Simulation summary

Task: estimate the HSE06 with spin-orbit coupling where it matters, averaged at 300 K, over all directions result for pyrite platinum pernitride.
Answer: average hole effective mass (HSE06) 0.39 m_e

Task: estimate the r2SCAN meta-GGA result for RuRh (P6̄m2, hexagonal).
Answer: density ρ 12.46 g/cm³, signed distance to the hull of all other phases (positive above) 40 meV atom⁻¹, atomization energy per atom 5.84 eV atom⁻¹ and density of states at the Fermi level 1.05 per eV per atom

Task: estimate the r2SCAN+rVV10 result for the (0001) surface of Cs2HfF6 (P-3m1).
Answer: γ_surf 0.2 J m-2

Task: estimate the the study of a defect (r2SCAN, against HSE06's band edges) result for Ne at an interstitial site in Mg₅ZnO₆ (C2/m, monoclinic).
Answer: defect formation enthalpy at mid-gap E_F under the growth conditions most favourable to the defect 6.53 eV and ΔE_f of the interstitial (E_F at mid-gap, μ of the pure element) 6.53 eV

Task: estimate the RPBE result for the (001) surface plane of Er₂Ni₂Al (Immm, orthorhombic).
Answer: DFT-RPBE adsorption energy E_ads of N -1.03 eV

Q: What does band alignment in G0W0 (on r2SCAN's bands) give for the (001) surface plane of cesium tetrabromoaluminate (Pnma, orthorhombic) (atoms: as cut)?
A: The G0W0 ionization potential is 9.09 eV and the electron affinity from one-shot GW is 1.73 eV.

Q: What does r2SCAN meta-GGA give for Cd₅TeS₄ (I4̄, tetragonal)?
A: The average volume per atom is 27 Å³/atom.

Task: estimate the RPBE result for the (201) surface of CuTeSe (P213).
Answer: γ_surf 0.0 J m-2

Task: estimate the r2SCAN meta-GGA result for the (112̄2) surface plane of Hf₅Al₃C (P6₃/mcm, hexagonal).
Answer: vacuum work function 3.8 eV

Task: estimate the r2SCAN meta-GGA result for the (001) surface of Ba2MnSi2O7 (P-421m).
Answer: γ_surf 0.9 J m-2

Q: What does HSE06 hybrid DFT give for Rb₂Zn₃GeP₄ (C222, orthorhombic)?
A: The calculated minimum direct band gap is 0.83 eV and the calculated E_g^SOC is 0.82 eV.

Q: What does GW (G0W0 from r2SCAN) give for Bi₃NbO₇ (C222₁, orthorhombic) (start: r²SCAN)?
A: The calculated band gap is 3.2 eV.

Q: What does r2SCAN meta-GGA give for Ta₃C (C2/m, monoclinic)?
A: The shear modulus is 104 GPa and the elastic modulus (E) is 273 GPa.

Task: estimate the RPBE result for the (111) surface of Bi2Ir2O7 (Fd-3m) (remark: on the second side of (111), C next to Ir, H to Ir and O).
Answer: activation barrier E_a for dissociating gaseous CH₄ on the surface, calculated with the RPBE functional 1.012 eV and CH₄ dissociation TS energy (RPBE) 1.01 eV

Task: estimate the r2SCAN+rVV10 result for Ag₃Sn₃Se₈ (R3̄m, rhombohedral).
Answer: calculated band gap 0.0 eV

Task: estimate the r2SCAN, against HSE06's band edges result for Zn at an interstitial site in monoclinic Y₂MoO₆.
Answer: ionisation energy of the defect's deepest level with respect to the closer band edge 1.04 eV

Task: estimate the HSE06 hybrid DFT result for Cu₂Al₂TeSe₃ (C2, monoclinic).
Answer: calculated minimum direct band gap 2.12 eV and calculated E_g^SOC 2.03 eV

Q: What does r2SCAN meta-GGA give for a neutral vacancy on the Cu sublattice in Cu₄Te₃Se (Pmm2, orthorhombic) (Cu-rich)?
A: The formation energy is 0.9 eV.

Q: What does r2SCAN+U give for a neutral vacancy on the Mo sublattice in BaMo(PO₄)₂ (P1̄, triclinic) (Mo-rich)?
A: The formation energy is 9.2 eV.

Task: estimate the r2SCAN+rVV10 result for SrAuGa (Pnma).
Answer: shear modulus 24 GPa and elastic modulus (E) 64 GPa

Q: What does DD-r2SCANH with spin-orbit coupling give for K₂Cd₂O₃ (P2₁/c, monoclinic)?
A: The difference between the lowest direct and fundamental band gaps (E_dir − E_g) in DD-r2SCANH is 0.00 eV.

Task: estimate the HSE06+D3 result for chalcopyrite zinc silicon arsenide (I4̄2d, tetragonal).
Answer: average volume per atom 21 Å³/atom

Q: What does r2SCAN meta-GGA give for CaNb₂O₄ (Pbcm, orthorhombic)?
A: The ΔE_f is -2.9 eV atom⁻¹.

Task: estimate the r2SCAN meta-GGA result for LuBiO₃ (R3c, rhombohedral).
Answer: average volume per atom 15 Å³/atom

Task: estimate the r2SCAN meta-GGA result for the (01-12) surface of ZnPdF6 (R-3).
Answer: γ_surf 0.4 J m-2

Task: estimate the r2SCAN+rVV10 result for the (310) surface plane of LiHf₄N₅ (I4/m, tetragonal).
Answer: γ_surf 1.8 J m-2

Q: What does r2SCAN meta-GGA give for Fe₄Al₃ (R3̄m, rhombohedral)?
A: The ΔE_f is -0.2 eV atom⁻¹.

Q: What does the study of doping limits (r2SCAN+rVV10, against HSE06's band edges) give for In₇Te₁₀ (R32, rhombohedral)?
A: The n-type doping limit below the conduction band minimum is 0.24 eV.

Task: estimate the r2SCAN+rVV10 result for KTl3Se2 (C2/m).
Answer: average volume per atom 32 Å³/atom

Task: estimate the r2SCAN+rVV10 result for Na₆CdCl₈ (Fm3̄m, cubic).
Answer: net magnetization 0.0 μ_B/atom

Q: What does r2SCAN meta-GGA give for the (101̄2) surface plane of ZrBeSi (P6₃/mmc, hexagonal) (remark: on (10−12))?
A: The r2SCAN activation energy for H₂ dissociation from the gas phase is 0 eV.

Task: estimate the r2SCAN+rVV10 result for Sc₂SnSb (Cmcm, orthorhombic).
Answer: shear modulus 38 GPa and elastic modulus (E) 97 GPa